First-principles data

Q: What does r²SCAN+D4 give for Se5Ti [No. 11] (remark: only rough, in a semimetal)?
A: The intermediate principal plasma energy normalized to the largest is 0.60.

Q: What does r2SCAN give for La2RhSi3 [No. 191]?
A: The intermediate principal plasma energy normalized to the largest is 0.94, the total solar absorptance of a smooth, flat surface is 50 %, the luminous transmittance in daylight (10 nm film) is 27 %, the −ε′/ε″ (633 nm) is 0.00, the optical reflectance for 633 nm light is 48 % and the 633 nm reflectivity contrast between light polarizations is 15 points.

Q: What does r2SCAN give for C2Cl2Hf3 [No. 166]?
A: The intermediate principal plasma energy normalized to the largest is 1, the total solar absorptance of a smooth, flat surface is 54 %, the luminous transmittance in daylight (200 nm film) is 0.00 %, the −ε′/ε″ (555 nm) is 0.00, the optical reflectance for 555 nm light is 32 % and the 555 nm reflectivity contrast between light polarizations is 21 points.

Task: estimate the r2SCAN result for P3Se10Tb12 [No. 2].
Answer: intermediate principal plasma energy normalized to the largest 0.95, total solar absorptance of a smooth, flat surface 54 %, luminous transmittance in daylight (200 nm film) 9 %, −ε′/ε″ (555 nm) 0.00, optical reflectance for 555 nm light 9 % and 555 nm reflectivity contrast between light polarizations 3 points

Q: What does r2SCAN give for Ac4GeS3 [I4/mmm]?
A: The intermediate principal plasma energy normalized to the largest is 1, the total solar absorptance of a smooth, flat surface is 60 %, the luminous transmittance in daylight (200 nm film) is 0.00 %, the −ε′/ε″ (555 nm) is 0.00, the optical reflectance for 555 nm light is 25 % and the 555 nm reflectivity contrast between light polarizations is 8 points.

Task: estimate the r²SCAN+rVV10 result for Bi2Na3Sn [No. 69].
Answer: intermediate principal plasma energy normalized to the largest 0.86, total solar absorptance of a smooth, flat surface 34 %, luminous transmittance in daylight (10 nm film) 47 %, −ε′/ε″ (1064 nm) 0.46, optical reflectance for 1064 nm light 72 % and 1064 nm reflectivity contrast between light polarizations 46 points

Task: estimate the r2SCAN result for Ge4Pr2Zn [No. 62].
Answer: intermediate principal plasma energy normalized to the largest 0.85, total solar absorptance of a smooth, flat surface 42 %, luminous transmittance in daylight (10 nm film) 20 %, −ε′/ε″ (633 nm) 0.00, optical reflectance for 633 nm light 58 % and 633 nm reflectivity contrast between light polarizations 8 points

Q: What does r2SCAN give for Mg2TiO3 [P-3m1] (remark: only rough, in a semimetal)?
A: The intermediate principal plasma energy normalized to the largest is 0.48.

Q: What does r²SCAN+rVV10 give for IrPdPt [P4/nmm]?
A: The intermediate principal plasma energy normalized to the largest is 1, the total solar absorptance of a smooth, flat surface is 19 %, the luminous transmittance in daylight (10 nm film) is 15 %, the −ε′/ε″ (633 nm) is 1.01, the optical reflectance for 633 nm light is 78 % and the 633 nm reflectivity contrast between light polarizations is 1 points.

Q: What does r2SCAN give for Ge2Li3Sn [No. 88]?
A: The intermediate principal plasma energy normalized to the largest is 1, the total solar absorptance of a smooth, flat surface is 49 %, the luminous transmittance in daylight (10 nm film) is 22 %, the −ε′/ε″ (633 nm) is 0.00, the optical reflectance for 633 nm light is 52 % and the 633 nm reflectivity contrast between light polarizations is 12 points.

Q: What does r²SCAN+rVV10 give for Bi6Br2LaSr7 [No. 8]?
A: The intermediate principal plasma energy normalized to the largest is 0.94, the total solar absorptance of a smooth, flat surface is 70 %, the luminous transmittance in daylight (200 nm film) is 0.00 %, the −ε′/ε″ (555 nm) is 0.00, the optical reflectance for 555 nm light is 30 % and the 555 nm reflectivity contrast between light polarizations is 6 points.

Q: What does r2SCAN give for ScCd2 [P6222]?
A: The intermediate principal plasma energy normalized to the largest is 0.78, the total solar absorptance of a smooth, flat surface is 38 %, the luminous transmittance in daylight (10 nm film) is 24 %, the −ε′/ε″ (300 nm) is 0.25, the optical reflectance for 300 nm light is 45 % and the 300 nm reflectivity contrast between light polarizations is 4 points.

Q: What does r2SCAN give for Au2Cd2Cs [No. 139]?
A: The intermediate principal plasma energy normalized to the largest is 1, the total solar absorptance of a smooth, flat surface is 42 %, the −ε′/ε″ (1550 nm) is 1.00, the optical reflectance for 1550 nm light is 77 % and the 1550 nm reflectivity contrast between light polarizations is 22 points.

Q: What does r2SCAN give for IrPt2 [P63/mmc]?
A: The intermediate principal plasma energy normalized to the largest is 1, the total solar absorptance of a smooth, flat surface is 20 %, the luminous transmittance in daylight (10 nm film) is 16 %, the −ε′/ε″ (633 nm) is 1.12, the optical reflectance for 633 nm light is 79 % and the 633 nm reflectivity contrast between light polarizations is 5 points.

Q: What does r²SCAN+rVV10 give for CaSn2S4 [Cmmm]?
A: The intermediate principal plasma energy normalized to the largest is 0.67, the total solar absorptance of a smooth, flat surface is 58 %, the luminous transmittance in daylight (10 nm film) is 66 %, the −ε′/ε″ (633 nm) is 0.00, the optical reflectance for 633 nm light is 29 % and the 633 nm reflectivity contrast between light polarizations is 20 points.

Task: estimate the r2SCAN result for TiW6Re3 [R-3m].
Answer: intermediate principal plasma energy normalized to the largest 1, total solar absorptance of a smooth, flat surface 37 %, luminous transmittance in daylight (10 nm film) 19 %, −ε′/ε″ (633 nm) 0.00, optical reflectance for 633 nm light 51 % and 633 nm reflectivity contrast between light polarizations 1 points

Task: estimate the r2SCAN result for MgCu3 [Pm-3m].
Answer: intermediate principal plasma energy normalized to the largest 1, total solar absorptance of a smooth, flat surface 19 %, luminous transmittance in daylight (10 nm film) 52 %, −ε′/ε″ (633 nm) 3.61, optical reflectance for 633 nm light 87 % and 633 nm reflectivity contrast between light polarizations 0 points

Task: estimate the r2SCAN result for Na2PdAu3 [R-3m].
Answer: intermediate principal plasma energy normalized to the largest 1, total solar absorptance of a smooth, flat surface 39 % and CIELAB a* − b* 1.0

Task: estimate the r2SCAN result for Sc5N4H [I4/m].
Answer: intermediate principal plasma energy normalized to the largest 1, total solar absorptance of a smooth, flat surface 60 %, luminous transmittance in daylight (200 nm film) 1 %, −ε′/ε″ (555 nm) 0.00, optical reflectance for 555 nm light 20 % and 555 nm reflectivity contrast between light polarizations 3 points

Q: What does r2SCAN give for MgRhSm4 [No. 216]?
A: The intermediate principal plasma energy normalized to the largest is 1, the total solar absorptance of a smooth, flat surface is 40 %, the luminous transmittance in daylight (10 nm film) is 22 %, the −ε′/ε″ (633 nm) is 0.02, the optical reflectance for 633 nm light is 56 % and the 633 nm reflectivity contrast between light polarizations is 0 points.

Task: estimate the r2SCAN result for Mg2Pd [No. 180].
Answer: intermediate principal plasma energy normalized to the largest 0.96, total solar absorptance of a smooth, flat surface 29 %, luminous transmittance in daylight (10 nm film) 31 %, −ε′/ε″ (300 nm) 0.67, optical reflectance for 300 nm light 52 % and 300 nm reflectivity contrast between light polarizations 2 points

Q: What does r2SCAN give for Cu3S4Sc [No. 121]?
A: The intermediate principal plasma energy normalized to the largest is 1, the total solar absorptance of a smooth, flat surface is 69 %, the luminous transmittance in daylight (200 nm film) is 15 %, the −ε′/ε″ (555 nm) is 0.00, the optical reflectance for 555 nm light is 16 % and the 555 nm reflectivity contrast between light polarizations is 0 points.

Task: estimate the r2SCAN result for CaFSr [No. 129].
Answer: intermediate principal plasma energy normalized to the largest 0.66, total solar absorptance of a smooth, flat surface 43 %, luminous transmittance in daylight (10 nm film) 73 %, −ε′/ε″ (633 nm) 1.21, optical reflectance for 633 nm light 62 % and imaginary part of the interband dielectric function averaged over 800–2500 nm 16.5

Q: What does r²SCAN+rVV10 give for Ca2LaTe8Y5 [No. 166]?
A: The intermediate principal plasma energy normalized to the largest is 1, the total solar absorptance of a smooth, flat surface is 56 %, the luminous transmittance in daylight (200 nm film) is 3 %, the −ε′/ε″ (555 nm) is 0.00, the optical reflectance for 555 nm light is 12 % and the 555 nm reflectivity contrast between light polarizations is 7 points.